First-principles data

With an independent-particle absorption spectrum (r2SCAN, shifted to HSE06's gap), we obtain for tetragonal LiInTe$_{2}$ in I$\bar{4}$2d, tetragonal a calculated optical absorption edge minus bandgap of 0.06 eV, a Δn(589 nm) of 0.004 and a n at 589 nm of 2.87.
Calculations on monoclinic Ba$_{2}$Ti$_{6}$O$_{11}$N$_{2}$ in Cm, monoclinic (gap: own, wavelength: 589, thickness: 500) with DFT (r2SCAN) yield a calculated optical absorption edge minus bandgap of 0.04 eV, a n at 589 nm of 2.50 and a Δn(589 nm) of 0.298.
With an independent-particle absorption spectrum (r2SCAN, shifted to G0W0's gap), we obtain for monoclinic Mg$_{2}$CdTe$_{3}$ in Cc, monoclinic a calculated optical absorption edge minus bandgap of 0.03 eV, a Δn(589 nm) of 0.009 and a n at 589 nm of 2.43.
Calculations on chalcopyrite InGaP$_{2}$ (gap: HSE06, wavelength: 775, thickness: 500) with an independent-particle absorption spectrum (r2SCAN, shifted to HSE06's gap) yield a calculated optical absorption edge minus bandgap of 0.05 eV, a n at 775 nm of 3.21 and a Δn(775 nm) of 0.018.
Calculations on orthorhombic Ca$_{2}$SnO$_{4}$ in Pbam, orthorhombic with an independent-particle absorption spectrum (r2SCAN, shifted to HSE06's gap) yield a calculated optical absorption edge minus bandgap of 0.18 eV, a Δn(589 nm) of 0.036 and a n at 589 nm of 1.89.
Calculations on triclinic SrV$_{4}$O$_{10}$ in P$\bar{1}$, triclinic (gap: own, wavelength: 633, thickness: 200) with r2SCAN+U yield a calculated optical absorption edge minus bandgap of 0.03 eV, a calculated Kane parameter E$_{p}$ for the transition across the lowest direct bandgap of 0.15 eV, a n at 633 nm of 2.15 and a Δn(633 nm) of 0.610.
Calculations on rhombohedral ZnAlSbTe in R3m, rhombohedral with an independent-particle absorption spectrum (r2SCAN+rVV10, shifted to HSE06's gap) yield a calculated optical absorption edge minus bandgap of 0.30 eV, a Δn(589 nm) of 0.064 and a n at 589 nm of 3.31.
Calculations on M-GdNbO$_{4}$ with an independent-particle absorption spectrum (r2SCAN, shifted to HSE06's gap) yield a calculated optical absorption edge minus bandgap of 0.13 eV.